DFT results

According to DFT-r2SCAN, ZrTiZn4 in Pmmm has a Neel temperature of 123 K, a mean field temperature of 162 K, a Curie Weiss temperature of 79 K, a magnon bandwidth of 142 meV, a fastest magnon speed of 35 km/s and a slowest magnon speed of 19 km/s.